DFT results

| formula | space group | case | functional | remark | result | expt. |
|---|---|---|---|---|---|---|
| GaBNP | P3m1 | +3.6% biaxial strain in the (0001) plane, other dimensions held | DFT (PBEsol) | doubtful: the gap is so narrow that the bands may be inverted | reciprocal of the direction-averaged inverse hole effective mass 0.359 m0 | - |
| HfSiC2 | R3m | -1.2% biaxial strain in the (0001) plane | r2SCAN meta-GGA | doubtful | reciprocal of the direction-averaged inverse hole effective mass 1.246 m0 | - |
| zinc-blende BP | - | +1.12% shear strain between [110] and [001] | DFT (PBEsol) | - | reciprocal of the direction-averaged inverse hole effective mass 0.279 m0; shear modulus (VRH average) 163.3 GPa; VRH Young's modulus 370.7 GPa; ΔE vs. the undeformed cell 0.846 meV/atom; shear stress 2.100 GPa | unstrained BP (F-43m): shear modulus 136 GPa, Young's modulus 324 GPa |
| Na4Mg3ZnAs4 (sodium magnesium zinc arsenide) | I-42m | - | DFT-LDA | doubtful | reciprocal of the direction-averaged inverse hole effective mass 0.220 m0 | - |
| SiGeO4 | I41md | - | RPBE | - | reciprocal of the direction-averaged inverse hole effective mass 1.321 m0 | - |
| CdPbF4 (cadmium lead fluoride) | P4/mmm | - | DFT (PBEsol) | - | reciprocal of the direction-averaged inverse hole effective mass 2.265 m0; shear modulus (VRH average) 24.87 GPa; VRH Young's modulus 68.43 GPa; maximum phonon frequency at Γ (simulation cell) 368.2 1/cm; Poisson's ratio (Hill) 0.376; polycrystalline P-wave velocity 4.126 km/s | - |
| hexagonal Na3Sb | P63/mmc | +2% biaxial strain in the (0001) plane | DFT (PBEsol) | - | reciprocal of the direction-averaged inverse hole effective mass 0.166 m0; ΔE vs. the undeformed cell 2.745 meV/atom; average in-plane normal stress (+ tensile, − compressive) 1.069 GPa | - |
| K2PdBr4 | P4/mmm | +3% uniaxial strain along [001], other dimensions held | DFT-LDA | doubtful | reciprocal of the direction-averaged inverse hole effective mass 2.763 m0 | - |